Computed values

GGA-PBEsol gives KSmPdO3 (space group No. 12) a ΔE_f of -1.9 eV per atom.